| formula | space group | system | method | remark | isotropic ¹¹B hyperfine coupling a [MHz] | axial ¹¹B hyperfine coupling b (A∥ = a + 2b) [MHz] |
|---|---|---|---|---|---|---|
| h-BN | P63/mmc | C on B's site next to Mg on B's site, at the measured lattice, charge -1, spin 1/2, about C1 symmetry, nucleus: B with 3 N at 1.38 to 1.51 Å, 2.59 Å from the atom with the most spin | DFT-HSE06 | this charge is never the stable one; in a test radical the isotropic part was over 25% off the all-electron value | 2.90 | 1.97 |